{"compound": "hydrogen-passivated silicon (111) surface outside the reaction site", "system": "reaction SiCl4(g) → SiCl3* + Cl* (dissociative adsorption) at two neighbouring top atoms (bare Si and bare Si), lateral cell area of 1.15 nm²", "method": "transition-state theory on r2SCAN+rVV10", "remark": "this method missed its lab check on barriers", "base-10 logarithm of the per-site rate (s⁻¹, per free site) of barrier crossing from the gas at 1 Torr and 400 °C": -0.2, "base-10 logarithm of the per-site rate (s⁻¹, per free site) of barrier crossing from the gas at 1 Torr and 600 °C": 0.3, "base-10 logarithm of the per-site rate (s⁻¹, per free site) of barrier crossing from the gas at 1 Torr and 800 °C": 0.7, "base-10 logarithm of the per-site rate (s⁻¹, per free site) of barrier crossing from the gas at 1 Torr and 1000 °C": 1.0, "log10(k/s⁻¹) from the adsorbed state at 400 °C": 8.2, "log10(k/s⁻¹) from the adsorbed state at 600 °C": 9.2}
{"compound": "α-cristobalite SiO2(101) with a single-silanol density of 4.9 nm⁻²", "system": "reaction O-H* + TiF4 → O-TiF3* + HF (first ligand exchange), lateral cell size 1.63 nm²", "method": "transition-state theory on HSE06-D3(BJ)//r2SCAN+rVV10", "remark": "r2SCAN+rVV10 missed its lab check on barriers; the products lie above the transition state", "log10 reaction rate (s⁻¹ per free site, from the gas, 1 Torr, 200 °C)": 1.9, "log10 reaction rate (s⁻¹ per free site, from the gas, 1 Torr, 300 °C)": 1.6, "log10 reaction rate (s⁻¹ per free site, from the gas, 1 Torr, 400 °C)": 1.3, "log10(k/s⁻¹) from the adsorbed state at 100 °C": 1.8, "log10(k/s⁻¹) from the adsorbed state at 200 °C": 3.9, "log10(k/s⁻¹) from the adsorbed state at 300 °C": 5.3}